## adlayer of TaCp on N-terminated ε-TaN(10-11), surface cell area 1.96 nm²
optB88-vdW//rev-vdW-DF2 results
remark: not checked against measurements
integral formation energy per adsorbate at 0.5 nm⁻², Ta(s)/CH4(g)/H2(g) references: 3.87 eV
integral formation energy per adsorbate at 1.0 nm⁻², Ta(s)/CH4(g)/H2(g) references: 3.83 eV
integral formation energy per adsorbate at 1.5 nm⁻², Ta(s)/CH4(g)/H2(g) references: 3.85 eV
integral formation energy per adsorbate at 2.0 nm⁻², Ta(s)/CH4(g)/H2(g) references: 3.82 eV
integral formation energy per adsorbate at 2.6 nm⁻², Ta(s)/CH4(g)/H2(g) references: 3.86 eV
integral formation energy per adsorbate at 3.1 nm⁻², Ta(s)/CH4(g)/H2(g) references: 3.86 eV

## adlayer of ScCp on Al/Sc-terminated Al3Sc(111), surface cell area 1.16 nm²
RPBE//rev-vdW-DF2 results
remark: not checked against measurements
integral formation energy per adsorbate at 0.9 nm⁻², Sc(s)/CH4(g)/H2(g) references: 4.69 eV
integral formation energy per adsorbate at 1.7 nm⁻², Sc(s)/CH4(g)/H2(g) references: 4.82 eV
integral formation energy per adsorbate at 2.6 nm⁻², Sc(s)/CH4(g)/H2(g) references: 4.72 eV
integral formation energy per adsorbate at 3.4 nm⁻², Sc(s)/CH4(g)/H2(g) references: 4.97 eV
integral formation energy per adsorbate at 4.3 nm⁻², Sc(s)/CH4(g)/H2(g) references: 5.53 eV
integral formation energy per adsorbate at 5.2 nm⁻², Sc(s)/CH4(g)/H2(g) references: 5.86 eV

## an adlayer of CH on Al/Co-terminated CoAl(110), 0.91 nm² cell
rev-vdW-DF2 results
remark: not checked against measurements
E_f per adsorbate at 1.1 nm⁻² (average, referenced to CH4(g) and H2(g)): 0.88 eV
E_f per adsorbate at 4.4 nm⁻² (average, referenced to CH4(g) and H2(g)): 0.88 eV
E_f per adsorbate at 9.9 nm⁻² (average, referenced to CH4(g) and H2(g)): 1.37 eV

## NH adlayer on Si-terminated C54-TiSi2(111), surface cell area 1.36 nm²
rev-vdW-DF2 results
remark: not checked against measurements; lies above a mixture of thinner and denser layers in rev-vdW-DF2
E_f per adsorbate at 6.6 nm⁻² (average, referenced to NH3(g) and H2(g)): -0.49 eV

## ethylcyclopentadienyl (EtCp) adlayer on Ni(111), surface cell area 1.32 nm²
RPBE//rev-vdW-DF2 results
remark: not checked against measurements; a forced packing, past saturation
E_f per adsorbate at 3.8 nm⁻² (average, referenced to CH4(g) and H2(g)): 8.91 eV

## an adlayer of atomic P on Si-terminated tetragonal MoSi2(112), 1.24 nm² cell
RPBE//rev-vdW-DF2 results
remark: not checked against measurements; the surface itself rearranges; lies above a mixture of thinner and denser layers in rev-vdW-DF2
E_f per adsorbate at 9.7 nm⁻² (average, referenced to PH3(g) and H2(g)): -0.22 eV

## an adlayer of atomic H on Co/Si-terminated CoSi(100), 1.17 nm² cell
r2SCAN+rVV10//rev-vdW-DF2 results
remark: not checked against measurements; the slab's lower magnetic state isn't used
average formation energy per adsorbed species at 0.9 per square nanometre, relative to H2 in the gas phase: -0.28 eV
average formation energy per adsorbed species at 7.7 per square nanometre, relative to H2 in the gas phase: -0.35 eV
average formation energy per adsorbed species at 10.2 per square nanometre, relative to H2 in the gas phase: -0.36 eV
average formation energy per adsorbed species at 12.8 per square nanometre, relative to H2 in the gas phase: -0.31 eV
average formation energy per adsorbed species at 15.4 per square nanometre, relative to H2 in the gas phase: -0.27 eV
average formation energy per adsorbed species at 17.9 per square nanometre, relative to H2 in the gas phase: -0.24 eV

## atomic C adlayer on Al-terminated θ-CuAl2(001), surface cell area 1.46 nm²
rev-vdW-DF2 results
remark: not checked against measurements; lies above a mixture of thinner and denser layers in rev-vdW-DF2
E_f per adsorbate at 2.7 nm⁻² (average, referenced to CH4(g) and H2(g)): 2.04 eV

## atomic Si adsorbed on Ni-terminated δ-Ni2Si(100) (axes b < a < c), surface cell area 1.05 nm²
rev-vdW-DF2 results
remark: not checked against measurements; the surface itself rearranges
E_f per adsorbate at 19.1 nm⁻² (average, referenced to SiH4(g) and H2(g)): -0.28 eV

## CH/Ir(111), surface cell area 1.03 nm²
rev-vdW-DF2 results
E_f per adsorbate at 13.6 nm⁻² (average, referenced to CH4(g) and H2(g)): 1.02 eV
E_f per adsorbate at 15.5 nm⁻² (average, referenced to CH4(g) and H2(g)): 1.17 eV

## adsorbed layer of N atoms on W(110), surface cell area 1.14 nm²
r2SCAN+rVV10//rev-vdW-DF2 results
average formation energy per adsorbed species at 14.1 per square nanometre, relative to N2 in the gas phase: -1.53 eV

## CHC overlayer on ScSi(010) (mixed Sc/Si termination, c < a < b), surface cell area 1.16 nm²
RPBE//rev-vdW-DF2 results
remark: not checked against measurements; the surface itself rearranges; at best metastable in rev-vdW-DF2
E_f per adsorbate at 9.5 nm⁻² (average, referenced to CH4(g) and H2(g)): 4.32 eV

## NH adlayer on Al-terminated Al3Ti(110), surface cell area 1.4 nm²
rev-vdW-DF2 results
remark: not checked against measurements; the surface itself rearranges; at best metastable in rev-vdW-DF2; may be far too high, as forms that rebuild the surface were set aside
E_f per adsorbate at 15.0 nm⁻² (average, referenced to NH3(g) and H2(g)): -0.73 eV

## an adlayer of CHC on Mo(111), 1.2 nm² cell
optB88-vdW//rev-vdW-DF2 results
remark: the surface itself rearranges
E_f per adsorbate at 13.3 nm⁻² (average, referenced to CH4(g) and H2(g)): 2.90 eV

## SiF adlayer on Si-terminated NiSi2(111), surface cell area 1.15 nm²
RPBE//rev-vdW-DF2 results
remark: not checked against measurements; the surface itself rearranges
integral formation energy per adsorbate at 11.3 nm⁻² coverage, vs. HF(g), SiH4(g) and H2(g): -0.66 eV

## NH2/Pt(111), surface cell area 1.29 nm²
RPBE//rev-vdW-DF2 results
remark: the surface itself rearranges; at best metastable in rev-vdW-DF2
E_f per adsorbate at 14.0 nm⁻² (average, referenced to NH3(g) and H2(g)): 1.35 eV